First-principles data

| Crystal | Space group | Case | Functional | Remark | Average electron effective mass [m0] |
|---|---|---|---|---|---|
| monoclinic LiAgCO₃ | #4 | - | DFT-PBE | - | 0.91 |
| orthorhombic GaBP₂ | #26 | - | DFT-PBE | doubtful: the gap is so narrow that the bands may be inverted | 0.33 |
| monoclinic Al₆SbP₂As₃ | #8 | - | DFT-PBEsol | doubtful | 0.31 |
| In6TeSSe4 | Cm | sheet, 2 layers | PBE+D3(BJ) | - | 0.16 |
| 2H beta-GaSe | - | isolated sheet, N = 3 layers | PBE+D3(BJ) | - | 0.13 |
| orthorhombic Al₅P₃As₂ | #44 | - | DFT-PBEsol | doubtful | 0.33 |
| monoclinic Ga₆P₃SbAs₂ | #5 | - | DFT-PBE | - | 0.04 |
| orthorhombic Hf₃TiO₈ | #71 | - | DFT-PBEsol | doubtful | 1.45 |